{"compound": "Rb2CuP", "space_group": "Cmcm, orthorhombic", "method": "DFT (r2SCAN)", "average volume per atom [Å^3/atom]": 29.2}